We ran DFT-HSE06 on a thin film exposing the (0001) face of Co (≈15 Å thick, Co → Cu substitution at the outermost Co sites) and found that its calculated band-gap energy is 0.00 eV. We ran DFT (LDA) on the (0 0 1) facet of YZr2Ga (space group Cmcm) (8.3 Å thick film) and found that its D(E) averaged from about 0.2 eV below to about 0.2 eV above E_F is 1.231 states/eV per atom. When the (1 0 0) facet of Ca3Zn (space group Pnma) (11.8 Å thick film) is calculated with DFT-PBEsol, the surface energy σ is 0.64 J m⁻². When a thin film exposing the (001) face of Rh3Ni4 (≈12-Å-thick layer, film plane {100} in the underlying cubic frame, outermost Rh exchanged for Ru) is calculated with DFT (LDA), the D(E) averaged from about 0.2 eV below to about 0.2 eV above E_F is 1.805 states/eV per atom, the spin polarization around the Fermi energy is -17.40 % and the highest spin moment of any atom is 0.543 μB. We ran DFT-r2SCAN on a S-on-Se substitution (site 5 of 5) in Zr4SnSe5Te5 (space group P3m1) (1/20 substitution) and found that its D(E) averaged from about 0.4 eV below to about 0.4 eV above E_F is 0.200 states/eV per atom. We ran DFT-PBEsol on the (0 1 0) facet of Ir5RhAl6 (space group Cmmm) (12.7 Å thick film) and found that its calculated band-gap energy is 0.00 eV. When Bi substituting for Se (site 3 of 3) in Hf2SnSSe5 (space group Cm) (1 in 30) is calculated with HSE06+D3(BJ) (remark: doubtful), the calculated largest energy gap near the Fermi level is 0.344 eV and the calculated HOMO-LUMO energy gap ΔE_HL is 0.000 eV. When a Ti-on-Pd substitution in PdSe2 (space group Pa-3) (1/8 substitution) is calculated with rev-vdW-DF2 (remark: doubtful: it includes the strain energy of another functional's geometry), the substitution energy is -1.65 eV. When the (11-20) facet of ScAlN2 (space group P3m1) (5.0 Å thick film) is calculated with HSE12, the E_vac − E_CBM is 1.97 eV. We ran DFT-HSE06 on BaVO3Cl (space group Pnma) and found that its calculated largest energy gap near the Fermi level is 3.838 eV and its calculated HOMO-LUMO energy gap ΔE_HL is 3.838 eV. When La2Y4Sn3O2 (space group I4/mmm) is calculated with MACE-MPA-0 (machine-learned potential), the formation energy from the elements is -1.62 eV atom⁻¹. When the (010) surface of VW2GeSi5 (space group Fmm2) (13.6 Å film) is calculated with DFT-PBEsol, the workfunction is 4.39 eV. When Zr3RhCu2Al3 (space group P-62m) is calculated with DFT-HSE06, the bulk modulus is 135 GPa. When a Mg-on-Ti substitution in ramsdellite TiO2 (1/8 substitution) is calculated with DFT-r2SCAN, the substitution energy is 6.20 eV. When Sr2Ni4SiGe (space group P2_1/m) is calculated with DFT-r2SCAN, the D(E) averaged from about 0.4 eV below to about 0.4 eV above E_F is 0.462 states/eV per atom. We ran DFT-PBEsol on WIrO4 (space group Cmmm) and found that its formation energy from the elements is -1.43 eV atom⁻¹. When the (11-20) facet of TiVInC (space group P6_3mc) (7.6 Å thick film) is calculated with N12, the D(E) averaged from about 0.2 eV below to about 0.2 eV above E_F is 0.690 states/eV per atom. When a thin film exposing the (110) face of GdHg (≈13 Å thick, Gd → Lu substitution at the outermost Gd sites) is calculated with DFT-PBEsol, the avg. NN distance r_NN is 3.109 Å, the vertical distance between the top and bottom atoms is 10.28 Å and the first-neighbor distance from a substitutional site to the film's host atoms is 3.026 Å. When a neutral Ge-on-Ru antisite in LaRu2GeP (space group I4mm) (25-atom cell, from the pure elements) is calculated with r2SCAN+SOC, the E_f is 3.00 eV. We ran HSEsol on the (0 0 1) facet of TaPt2 (space group I4/mmm) (4.2 Å thick film) and found that its D(E) averaged from about 0.2 eV below to about 0.2 eV above E_F is 0.881 states/eV per atom. When the (110) surface of TiMnPtAl (space group F-43m) (6.3 Å film) is calculated with DFT-r2SCAN, the highest spin moment of any atom is 4.227 μB. We ran DFT-r2SCAN on an I-on-Se substitution (next to 2 Mg) in BaCa2MgSe4 (space group Cmcm) (I doping level: 12.5%) and found that its unit-cell edge length a is 4.280 Å, its lattice constant b is 14.86 Å, its lattice parameter c is 14.85 Å, its average of the 2 shortest interatomic distances from the doping site is 2.917 Å and its volume change per atom is 4.388 %. We ran HSE12s on the (1 0 0) facet of RbLiBr2 (space group Immm) (10.7 Å thick film) and found that its E_vac − E_CBM is 1.71 eV. When tetragonal Ru2Ge3 is calculated with DFT-PBEsol, the directional harmonic mean hole mass ⟨1/m_h*⟩⁻¹ is 0.264 m₀.